Simulation summary

TiSnS4 [Imma], (110) surface, 10.0 Å film by r2SCAN → ionization potential (IP) 6.5 eV